Computed values

Calculations on Pca2₁ HfO2 with La on 6.25% and Nb on 6.25% of the cation sites (coherent with the (001) plane of the polar phase at 0% biaxial strain, in its own most stable orientation, one SQS supercell (Hf28La2Nb2O64)) with r2SCAN+rVV10 yield a mean Bader charge of La of 2.15 e, a mean Bader charge of Hf of 2.73 e, a mean Bader charge of Nb of 2.87 e and a mean Bader charge of O of -1.35 e.
With r2SCAN+rVV10, we obtain for La/H co-substituted tetragonal HfO2 of space group P42/nmc, with La on 3.12% of cation sites and H on 1.56% of anion sites (σ = 0, single SQS configuration, Hf31LaO63H) a mean Bader charge of La of 2.15 e, a mean Bader charge of Hf of 2.73 e, a mean Bader charge of O of -1.37 e and a mean Bader charge of H of -0.62 e.